Crystal; Symmetry; System; Theory; Remark; Highest phonon wavenumber at q = 0 (without LO–TO splitting) [1/cm]; experimental value
C2 W1 Zr1; P-6; -; PET-OMat-S (machine-learned potential); without LO-TO splitting; 812; -
In3AlP2; Ibam; -; PET-OMAD-S (machine-learned potential); without LO-TO splitting; 418; -
Rh; P63/mmc; -; GGA-PBEsol; without LO-TO splitting; 253; -
BaBeSnO4; Cm; -; r²SCAN; without LO-TO splitting; 814; -
Al4 Ti5 Zn1; P4/mmm; -; PET-MAD-S 1.6 (machine-learned potential); without LO-TO splitting; 331; -
rock-salt TaC; Fm-3m; (110) biaxial strain, ε = -1%; GGA-PBEsol; without LO-TO splitting; 596; -
As5 Ga4 In2 P1; Pmm2; -3.6% [001] uniaxial strain; B3LYP; without LO-TO splitting; 345; -
As1 Ba1 F1 Mg1; P4/nmm; using the BaMgPF cell parameters; GGA-PBEsol; without LO-TO splitting; 330; -
Be1 Pb1 S1 Se1; R3m; -; PET-OMAD-S (machine-learned potential); without LO-TO splitting; 580; -
Cd1 Se1; Fm-3m; (110) biaxial strain, ε = +1.2%; r²SCAN; without LO-TO splitting; 91; unstrained Cd1 Se1 (P63mc): zone-centre TO phonon = 5.13 THz
ordered Sc0.4In0.4Al0.2N; R-3m; -; PET-OMAD-S (machine-learned potential); without LO-TO splitting; 648; -
Al1 Au1 S4 Sn1; I-4; using the AgAlSnS4 cell parameters; GGA-PBEsol; without LO-TO splitting; 435; -